Relaxed structures from a DFT study of MoO2Cl2 adsorbed on hydroxylated monoclinic ZrO2(001), with 7.5 bridging OH per nm²

They can include metastable forms and reference structures, such as a clean host or a free molecule. Learned potentials proposed many of the starting structures, and made any amorphous part.

A slab (Cl2H16MoO74Zr32), relaxed in r2SCAN+rVV10 with the first 36 atoms held:
125
Lattice="10.2553 0 0 0 10.4642 0 0 0 33" pbc="T T F"
H 3.344 1.965 5.001
H 8.471 1.965 5.001
H 3.344 7.197 5
H 8.47 7.197 5.002
O 3.894 1.322 5.456
O 9.021 1.323 5.457
O 3.893 6.554 5.456
O 9.021 6.554 5.457
H 0.603 0.282 5.557
H 5.73 0.278 5.562
H 0.602 5.511 5.561
H 5.73 5.51 5.561
O 4.349 3.903 5.783
O 9.478 3.904 5.783
O 4.349 9.136 5.783
O 9.477 9.136 5.783
O 1.222 0.825 6.076
O 6.349 0.824 6.078
O 1.222 6.057 6.077
O 6.349 6.056 6.077
Zr 3.026 5.014 6.702
Zr 8.153 5.014 6.702
Zr 3.026 10.246 6.702
Zr 8.154 10.246 6.702
Zr 5.121 2.435 6.93
Zr 10.249 2.435 6.93
Zr 5.122 7.667 6.93
Zr 10.249 7.667 6.93
O 1.74 3.493 7.247
O 6.868 3.492 7.246
O 1.74 8.725 7.247
O 6.868 8.724 7.247
O 3.649 1.244 8.036
O 8.777 1.244 8.037
O 3.649 6.476 8.036
O 8.777 6.476 8.037
O 4.072 3.925 8.346
O 9.202 3.932 8.332
O 4.077 9.154 8.326
O 9.194 9.154 8.332
O 5.995 1.639 8.835
O 0.839 1.679 8.886
O 0.841 6.913 8.869
O 5.981 6.87 8.853
Zr 7.626 2.807 9.231
Zr 2.511 8.026 9.238
Zr 7.621 8.023 9.233
Zr 2.486 2.827 9.26
Zr 4.765 0.223 9.655
Zr 9.884 0.207 9.668
Zr 4.752 5.449 9.697
Zr 9.901 5.455 9.671
O 1.372 4.383 9.948
O 1.346 9.543 9.949
O 6.451 4.291 9.99
O 6.441 9.511 9.984
O 3.192 1.339 10.621
O 8.32 1.349 10.62
O 8.322 6.569 10.634
O 3.177 6.567 10.666
O 3.671 3.897 10.948
O 8.815 3.882 10.9
O 3.675 9.098 10.896
O 8.775 9.099 10.906
O 5.538 0.925 11.537
O 0.336 0.792 11.593
O 0.373 6.107 11.626
O 5.54 6.155 11.583
Zr 2.118 10.249 11.825
Zr 2.065 4.981 11.947
Zr 7.25 4.994 11.878
Zr 7.211 10.214 11.867
Zr 4.382 2.432 12.293
Zr 9.499 2.414 12.253
Zr 4.343 7.645 12.31
Zr 9.447 7.657 12.304
O 1.104 3.231 12.363
O 6.061 3.523 12.647
O 0.906 8.756 12.627
O 5.99 8.787 12.699
O 2.812 1.286 13.211
O 7.923 1.286 13.201
O 7.901 6.525 13.236
O 2.781 6.536 13.299
O 8.392 3.987 13.479
O 8.332 9.221 13.484
O 3.213 9.25 13.451
O 3.333 3.981 13.585
O 5.144 1.713 14.262
O 10.207 1.815 14.293
O 5.066 6.979 14.339
O 0.716 4.654 14.376
O 10.126 7.171 14.355
Zr 1.746 2.724 14.467
Zr 1.659 8.126 14.504
Zr 6.911 2.739 14.552
Zr 6.865 8.008 14.64
Zr 3.868 0.211 14.842
Zr 8.942 0.223 14.836
H 1.203 5.339 14.865
Zr 3.891 5.465 14.935
Zr 8.967 5.481 14.893
O 5.642 4.336 15.351
O 0.58 9.783 15.362
O 5.673 9.658 15.454
O 2.174 6.469 15.736
O 7.567 1.253 15.759
O 2.573 1.367 15.766
O 7.529 6.525 15.779
H 1.199 10.364 15.846
H 6.212 4.918 15.894
H 6.305 10.27 15.886
O 8.217 3.809 15.957
O 3.001 9.021 15.963
O 8.17 9.099 16.049
O 2.526 4.004 16.164
H 8.682 8.471 16.566
H 3.429 8.499 16.652
H 2.947 3.361 16.751
O 10.232 5.543 16.844
H 8.233 3.639 16.902
Mo 1.594 5.792 17.457
Cl 4.278 6.056 17.513
O 1.477 7.201 18.353
Cl 1.821 4.205 19.091

A slab (Cl2H16MoO74Zr32), relaxed in r2SCAN+rVV10 with the first 36 atoms held:
125
Lattice="10.2553 0 0 0 10.4642 0 0 0 33" pbc="T T F"
H 3.344 1.965 5.001
H 8.471 1.965 5.001
H 3.344 7.197 5
H 8.47 7.197 5.002
O 3.894 1.322 5.456
O 9.021 1.323 5.457
O 3.893 6.554 5.456
O 9.021 6.554 5.457
H 0.603 0.282 5.557
H 5.73 0.278 5.562
H 0.602 5.511 5.561
H 5.73 5.51 5.561
O 4.349 3.903 5.783
O 9.478 3.904 5.783
O 4.349 9.136 5.783
O 9.477 9.136 5.783
O 1.222 0.825 6.076
O 6.349 0.824 6.078
O 1.222 6.057 6.077
O 6.349 6.056 6.077
Zr 3.026 5.014 6.702
Zr 8.153 5.014 6.702
Zr 3.026 10.246 6.702
Zr 8.154 10.246 6.702
Zr 5.121 2.435 6.93
Zr 10.249 2.435 6.93
Zr 5.122 7.667 6.93
Zr 10.249 7.667 6.93
O 1.74 3.493 7.247
O 6.868 3.492 7.246
O 1.74 8.725 7.247
O 6.868 8.724 7.247
O 3.649 1.244 8.036
O 8.777 1.244 8.037
O 3.649 6.476 8.036
O 8.777 6.476 8.037
O 4.067 3.924 8.349
O 9.197 3.924 8.344
O 4.07 9.154 8.332
O 9.195 9.154 8.335
O 0.865 1.636 8.831
O 5.994 1.637 8.835
O 0.864 6.866 8.842
O 5.988 6.867 8.847
Zr 2.49 2.805 9.244
Zr 7.622 2.804 9.245
Zr 2.499 8.029 9.237
Zr 7.624 8.031 9.237
Zr 4.761 0.224 9.663
Zr 9.881 0.226 9.667
Zr 4.764 5.454 9.688
Zr 9.894 5.454 9.68
O 1.317 4.288 10.005
O 6.442 4.282 10.002
O 1.304 9.505 9.988
O 6.434 9.507 9.99
O 3.19 1.338 10.617
O 8.315 1.339 10.627
O 3.184 6.571 10.648
O 8.317 6.569 10.637
O 8.795 3.884 10.936
O 3.654 9.11 10.907
O 8.777 9.112 10.917
O 3.657 3.888 10.951
O 0.418 0.95 11.52
O 5.536 0.937 11.54
O 0.413 6.17 11.567
O 5.532 6.16 11.575
Zr 2.097 10.245 11.843
Zr 2.095 4.997 11.906
Zr 7.234 4.99 11.902
Zr 7.209 10.219 11.873
Zr 4.371 2.423 12.312
Zr 9.483 2.414 12.312
Zr 4.334 7.647 12.313
Zr 9.434 7.634 12.307
O 0.919 3.528 12.673
O 6.027 3.55 12.68
O 0.832 8.832 12.694
O 5.962 8.806 12.693
O 2.791 1.293 13.202
O 7.903 1.291 13.212
O 7.874 6.526 13.242
O 2.741 6.532 13.283
O 8.366 3.989 13.545
O 3.187 9.22 13.465
O 8.31 9.202 13.493
O 3.261 3.982 13.586
O 0.01 1.645 14.239
O 5.115 1.723 14.274
O 5.035 6.988 14.314
O 10.172 7.004 14.28
Zr 1.633 8.083 14.522
Zr 1.725 2.736 14.584
Zr 6.879 2.764 14.597
Zr 6.82 8.018 14.635
Zr 3.846 0.202 14.82
Zr 8.93 0.193 14.85
Zr 3.847 5.459 14.921
Zr 8.902 5.488 14.965
O 0.365 4.191 15.296
O 5.569 4.32 15.366
O 5.666 9.692 15.433
O 0.505 9.669 15.459
O 2.537 1.306 15.784
O 7.636 1.318 15.787
O 2.195 6.464 15.79
O 7.482 6.556 15.785
H 1.151 10.298 15.833
O 2.998 9.015 15.926
H 6.285 10.258 15.93
O 7.954 3.913 16.127
H 6.086 4.768 16.059
O 8.117 9.096 16.063
O 2.731 3.96 16.2
H 0.703 4.489 16.153
H 8.604 8.479 16.619
H 3.257 3.337 16.716
H 8.461 3.308 16.674
H 2.915 8.931 16.884
O 4.232 5.948 17.15
Cl 10.205 6.1 17.53
Mo 2.564 6.154 17.646
O 2.54 7.645 18.418
Cl 2.344 4.615 19.313

A slab (Cl2H16MoO74Zr32), relaxed in r2SCAN+rVV10 with the first 36 atoms held:
125
Lattice="10.2553 0 0 0 10.4642 0 0 0 33" pbc="T T F"
H 3.344 1.965 5.001
H 8.471 1.965 5.001
H 3.344 7.197 5
H 8.47 7.197 5.002
O 3.894 1.322 5.456
O 9.021 1.323 5.457
O 3.893 6.554 5.456
O 9.021 6.554 5.457
H 0.603 0.282 5.557
H 5.73 0.278 5.562
H 0.602 5.511 5.561
H 5.73 5.51 5.561
O 4.349 3.903 5.783
O 9.478 3.904 5.783
O 4.349 9.136 5.783
O 9.477 9.136 5.783
O 1.222 0.825 6.076
O 6.349 0.824 6.078
O 1.222 6.057 6.077
O 6.349 6.056 6.077
Zr 3.026 5.014 6.702
Zr 8.153 5.014 6.702
Zr 3.026 10.246 6.702
Zr 8.154 10.246 6.702
Zr 5.121 2.435 6.93
Zr 10.249 2.435 6.93
Zr 5.122 7.667 6.93
Zr 10.249 7.667 6.93
O 1.74 3.493 7.247
O 6.868 3.492 7.246
O 1.74 8.725 7.247
O 6.868 8.724 7.247
O 3.649 1.244 8.036
O 8.777 1.244 8.037
O 3.649 6.476 8.036
O 8.777 6.476 8.037
O 4.072 3.924 8.341
O 4.067 9.153 8.338
O 9.195 9.153 8.335
O 9.19 3.923 8.352
O 0.87 1.632 8.829
O 5.996 1.631 8.829
O 0.862 6.864 8.84
O 5.996 6.861 8.836
Zr 2.496 2.801 9.24
Zr 7.614 2.805 9.248
Zr 2.495 8.029 9.238
Zr 7.624 8.031 9.241
Zr 4.755 0.226 9.667
Zr 9.889 0.227 9.665
Zr 4.768 5.455 9.679
Zr 9.885 5.459 9.684
O 1.307 4.278 9.994
O 6.443 4.283 10.015
O 1.305 9.503 9.995
O 6.425 9.495 10.002
O 3.193 1.338 10.623
O 8.318 1.34 10.624
O 3.195 6.569 10.632
O 8.311 6.575 10.652
O 3.665 3.882 10.925
O 3.65 9.113 10.928
O 8.782 9.118 10.913
O 8.78 3.894 10.965
O 0.417 0.95 11.527
O 5.557 0.961 11.512
O 0.413 6.177 11.553
O 5.551 6.186 11.561
Zr 2.092 4.982 11.879
Zr 7.227 5.003 11.918
Zr 2.081 10.22 11.876
Zr 7.224 10.244 11.857
Zr 4.364 2.411 12.305
Zr 9.486 2.413 12.319
Zr 4.315 7.636 12.312
Zr 9.472 7.653 12.314
O 0.876 3.56 12.676
O 6.028 3.562 12.691
O 0.837 8.825 12.704
O 5.947 8.847 12.721
O 2.789 1.281 13.207
O 7.902 1.298 13.218
O 2.747 6.513 13.227
O 7.884 6.54 13.295
O 3.216 3.965 13.511
O 3.188 9.19 13.519
O 8.31 9.227 13.476
O 8.377 3.985 13.622
O 5.159 1.643 14.226
O 0.009 1.674 14.247
O 5.076 6.964 14.283
O 10.202 6.973 14.273
Zr 6.782 8.077 14.539
Zr 1.74 2.755 14.581
Zr 6.843 2.779 14.611
Zr 1.7 8.034 14.646
Zr 3.817 0.208 14.856
Zr 8.943 0.226 14.852
Zr 3.761 5.465 14.886
Zr 8.985 5.494 14.948
O 5.445 4.182 15.323
O 0.414 4.275 15.357
O 0.48 9.645 15.466
O 5.614 9.62 15.481
O 2.551 1.362 15.781
O 7.719 1.423 15.807
O 7.377 6.52 15.834
O 2.486 6.624 15.791
O 8.067 9.085 16.006
O 2.8 3.953 16.108
H 0.902 4.653 16.11
O 2.926 9.172 16.106
H 6.212 10.05 16.113
H 1.087 10.128 16.051
O 7.86 4.088 16.293
H 5.638 4.423 16.251
H 3.298 3.334 16.649
H 3.402 8.528 16.639
H 8.558 8.557 16.648
H 8.361 3.446 16.812
Cl 9.771 6.344 17.355
O 5.486 5.539 17.513
Mo 7.138 5.99 17.701
O 7.069 7.48 18.468
Cl 7.796 4.541 19.353

A slab (Cl2H16MoO74Zr32), relaxed in r2SCAN+rVV10 with the first 36 atoms held:
125
Lattice="10.2553 0 0 0 10.4642 0 0 0 33" pbc="T T F"
H 3.344 1.965 5.001
H 8.471 1.965 5.001
H 3.344 7.197 5
H 8.47 7.197 5.002
O 3.894 1.322 5.456
O 9.021 1.323 5.457
O 3.893 6.554 5.456
O 9.021 6.554 5.457
H 0.603 0.282 5.557
H 5.73 0.278 5.562
H 0.602 5.511 5.561
H 5.73 5.51 5.561
O 4.349 3.903 5.783
O 9.478 3.904 5.783
O 4.349 9.136 5.783
O 9.477 9.136 5.783
O 1.222 0.825 6.076
O 6.349 0.824 6.078
O 1.222 6.057 6.077
O 6.349 6.056 6.077
Zr 3.026 5.014 6.702
Zr 8.153 5.014 6.702
Zr 3.026 10.246 6.702
Zr 8.154 10.246 6.702
Zr 5.121 2.435 6.93
Zr 10.249 2.435 6.93
Zr 5.122 7.667 6.93
Zr 10.249 7.667 6.93
O 1.74 3.493 7.247
O 6.868 3.492 7.246
O 1.74 8.725 7.247
O 6.868 8.724 7.247
O 3.649 1.244 8.036
O 8.777 1.244 8.037
O 3.649 6.476 8.036
O 8.777 6.476 8.037
O 4.075 3.932 8.332
O 9.199 3.925 8.347
O 4.066 9.154 8.332
O 9.205 9.154 8.326
O 0.868 1.638 8.834
O 5.966 1.68 8.887
O 0.853 6.869 8.852
O 5.968 6.913 8.868
Zr 2.498 2.807 9.231
Zr 2.493 8.023 9.233
Zr 7.639 8.026 9.238
Zr 7.614 2.827 9.26
Zr 4.756 0.207 9.668
Zr 9.893 0.223 9.655
Zr 9.879 5.449 9.697
Zr 4.774 5.455 9.671
O 6.5 4.383 9.947
O 6.474 9.544 9.949
O 1.322 4.29 9.991
O 1.313 9.51 9.985
O 3.192 1.348 10.62
O 8.32 1.339 10.621
O 3.195 6.569 10.633
O 8.305 6.567 10.666
O 3.687 3.882 10.899
O 8.799 3.897 10.949
O 3.648 9.099 10.905
O 8.803 9.098 10.896
O 0.411 0.926 11.536
O 5.463 0.791 11.594
O 5.5 6.107 11.626
O 0.413 6.156 11.582
Zr 7.246 10.249 11.825
Zr 2.123 4.994 11.877
Zr 7.192 4.98 11.948
Zr 2.083 10.214 11.867
Zr 4.372 2.414 12.252
Zr 9.51 2.432 12.293
Zr 9.47 7.644 12.309
Zr 4.319 7.656 12.303
O 6.232 3.229 12.361
O 0.934 3.523 12.648
O 6.035 8.755 12.626
O 0.862 8.787 12.699
O 2.795 1.285 13.201
O 7.941 1.286 13.211
O 2.774 6.525 13.235
O 7.91 6.536 13.298
O 3.265 3.986 13.479
O 3.205 9.22 13.483
O 8.342 9.249 13.451
O 8.461 3.98 13.586
O 0.017 1.712 14.262
O 5.078 1.815 14.293
O 10.195 6.976 14.338
O 5.846 4.654 14.371
O 4.998 7.171 14.355
Zr 6.874 2.722 14.467
Zr 6.787 8.124 14.503
Zr 1.784 2.738 14.553
Zr 1.738 8.007 14.64
Zr 3.815 0.222 14.836
Zr 8.998 0.21 14.842
H 6.335 5.34 14.86
Zr 3.841 5.48 14.892
Zr 9.021 5.463 14.936
O 0.515 4.334 15.355
O 5.709 9.783 15.361
O 0.547 9.658 15.454
O 7.301 6.465 15.734
O 2.439 1.251 15.759
O 7.7 1.364 15.765
O 2.401 6.522 15.779
H 6.33 10.366 15.84
H 1.087 4.918 15.892
H 1.181 10.272 15.88
O 3.092 3.806 15.957
O 8.131 9.017 15.96
O 3.044 9.096 16.047
O 7.65 4.001 16.164
H 3.554 8.468 16.567
H 8.546 8.504 16.663
H 8.066 3.357 16.754
O 5.104 5.542 16.841
H 3.107 3.637 16.901
Mo 6.721 5.791 17.455
Cl 9.404 6.053 17.513
O 6.604 7.202 18.348
Cl 6.948 4.205 19.09
